Calculated properties

We ran rev-vdW-DF2 on O$_{3}$ adsorbed on the clean Ni(100) surface (coverage 1.04 per nm², intact) (remark: at best metastable, as a reacted form is lower in r2SCAN+rVV10) and found that its shortest bond from adsorbate O to surface Ni is 1.90 Å.